Simulation summary

Calculations on a La<sub>i</sub> center in monazite-type LaO<sub>4</sub>V with r²SCAN with HSE06 band edges yield a unpaired electrons (charge +3) of 0.00, a unpaired electrons (charge +2) of 1, a unpaired electrons (charge +1) of 2 and a unpaired electrons (charge 0) of 3.